formula	method	remark	result
vanadium on W's site beside C on S's site in free-standing monolayer 2H-WS2	HSE06	a hybrid suits the metal reservoir poorly; not checked against measurements	formation energy when neutral (from bcc V, graphite, bcc W and α-S) 3.72 eV
an adatom of Ti on free-standing monolayer MoS2 (2H) under 4% biaxial tension	HSE06	not checked against measurements	formation enthalpy of the neutral defect relative to hcp Ti 1.35 eV
Bi adatom defect in free-standing monolayer InSe	HSE06	lacks dispersion, which matters here; not checked against measurements	formation energy in the neutral charge state (μ_Bi from bulk Bi) 2.23 eV
Hf-site Zr in free-standing 1T-HfS2 single layer	HSE06	a lower bound, as the guest's own compounds aren't counted; not checked against measurements	formation enthalpy of the neutral defect, ΔHf(q = 0), Hf-rich, Zr chemical potential set by hcp Zr 0.03 eV; formation enthalpy of the neutral defect, ΔHf(q = 0), S-rich, Zr chemical potential set by hcp Zr -5.29 eV
Sn adatom on freestanding monolayer 1T-SnS2	rev-vdW-DF2	depends on the cell's size; not checked against measurements	E_f (q = 0) vs. α-Sn 0.20 eV; neutral defect formation energy (Sn-rich) 0.20 eV; neutral defect formation energy (S-rich) 1.31 eV
Cu interstitial within a freestanding 2H-MoTe2 monolayer	r2SCAN+rVV10	not checked against measurements	E^f[D^0] with fcc Cu as the Cu reservoir 1.96 eV
H adatom on free-standing monolayer phosphorene	r2SCAN+rVV10	not checked against measurements	E_f(q = 0), H2 gas reference 0.96 eV
an adatom of C on free-standing monolayer 2H-WSe2	rev-vdW-DF2	the same atoms are lower as another defect; not checked against measurements	formation energy when neutral (from graphite) 5.96 eV